DFT results

With TASK, we obtain for N_O defect near the interface between amorphous HfO2 and the amorphous InGaZn4O7 beneath it (mixed Hf/In/Zn coordination (1/1/2), 0.8 Å inside a-InGaZn4O7 from interface 2) (remark: one site in one model; includes a wider rearrangement of the stack; not converged with the cell's size; the same calculation in HSE06 missed its lab check) a transition level above valence band of amorphous InGaZn4O7 (+4/-1) of 1.18 eV.